Computed values

NiCuAg8 [Cmmm, orthorhombic], -1.5% isotropic strain within the (001) plane / PET-OMAD-S (machine-learned potential) / energy relative to the unstrained cell: 2.806 meV/atom / mean in-plane stress, positive in tension: -1.745 GPa
In2ScTe2S2 [Cm, monoclinic] / r2SCAN+SOC / formation energy: -0.9 eV per atom
NiIr5 [P-6m2] / vdW-DF-cx / density of states within about 0.2 eV of the Fermi level: 1.287 states/eV per atom
ScAlN2 [R-3m], +3% biaxial strain in the (0001) plane / MACE-MPA-0 (machine-learned potential) / energy relative to the unstrained cell: 28.50 meV/atom / mean in-plane stress, positive in tension: 14.42 GPa
Al2RuCu [Fm-3m] / r²SCAN / density of states within about 0.2 eV of the Fermi level: 0.378 states/eV per atom / mean Fermi velocity: 7.236 10⁵ m/s / Drude plasma energy (mean over directions): 6.561 eV / resistivity times mean free path, ρλ (mean over directions): 8.955 10⁻¹⁶ Ω m²
PbGa2HgCl4 [C2/m, monoclinic] / PBEsol / formation energy: -0.8 eV per atom
AlB3As4 [R3m, rhombohedral], 10 GPa / PBEsol / volume: 14 Å³ per atom
GeSi3 [P-4m2, tetragonal], 2 GPa / r²SCAN / lowest optical phonon at the zone centre (negative if imaginary): 125.5 cm⁻¹ / mean lattice thermal conductivity at 300 K: 92.05 W/(m K) / lattice thermal conductivity across the c axis at 300 K: 97.73 W/(m K) / mean lattice thermal conductivity at 300 K with a single isotope of each element: 103.1 W/(m K) [measured: Si0.75Ge0.25 (alloy, amorphous): thermal conductivity 0.76 W/(m K) (film, differential 3-omega)]